Computed values

crystal	symmetry	system	functional	remark	result
ilmenite-type zinc metastannate	R-3	-	DFT (PBEsol)	-	static permittivity 14.4
SrCu2Sb2	P4/nmm	neutral V(Sb) (5-fold site), 30-atom supercell, referenced to the pure elements	PET-OMat-S (machine-learned potential)	-	defect formation energy 2.43 eV
BaCuF4	Cmc21	neutral V(Ba), 24-atom supercell, referenced to the pure elements	DFT (r2SCAN)	doubtful: it includes the strain energy of another functional's geometry	defect formation energy 9.68 eV
Ti3C2F	P-4m2	P substituting for C, 1 in 8	DFT (PBEsol)	-	density of states within about 0.4 eV of the Fermi level 0.683 states/eV per atom
strontianite (strontium carbonate)	Pnma	(010) slab, 10.3 Å thick layer	DFT (r2SCAN)	-	computed band gap 4.47 eV
ScGaN2	Pmmn	(010) surface, 9.0 Å film	DFT (PBEsol)	-	computed band gap 1.52 eV
AuCu3-type LaBi3	-	-	MACE-MPA-0 (machine-learned potential)	-	highest zone-centre vibration of the computed cell 85.98 cm⁻¹
FeCo2(0001) surface	P-3m1	18.2 Å thick layer	PBE+D2	doubtful: it includes the strain energy of another functional's geometry	surface energy 3.04 J/m2